DFT results

According to HSE06 ΔSCF on r2SCAN+rVV10 geometries, a surface Zn atom (bonded to O and 2 F, and to 2 F of the adsorbate; 2.7 Å below the adsorbate-free surface's top heavy atom) beside reacted F2 (split into 2 × F (on Zn)) on fluorinated wurtzite ZnO(10-10) slab, 11.9 F per nm² (θ = 0.75 nm⁻²) (remark: its lab check passed, but had no case like this; the surface is metastable, as it has a lower form; its calibration, in a metal, may not carry over; other products may be lower) has a binding energy Eb of the zinc 2p3/2 level with respect to the vacuum level of the surface without adsorbates (calibrated to one measured line) of 1029.29 eV.